RPBE gives a supported Ag_2 cluster on bare RuAl(110) (putative global minimum, unreacted with the surface) (remark: the same calculation in r2SCAN+rVV10 missed its lab check) an energy released per atom when isolated adatoms aggregate into the cluster (positive if exothermic) of 0.09 eV, a dissociation energy for loss of one atom as an isolated adatom of 0.17 eV, an E/atom above the bulk metal of -0.07 eV and an average binding energy per atom of the supported cluster, free-atom reference (positive = bound) of 2.08 eV.